Within r2SCAN, Sn solute at the Σ9(221)[1-10] STGB in fcc Rh (most stable site, one solute atom per 0.87 nm²) is found to have a solute-to-nearest-Rh distance for the Sn solute of 2.67 Å, a Bader partial charge of the Sn impurity atom of 0.84 e and a volume of the Voronoi polyhedron around the Sn solute of 15.4 Å3.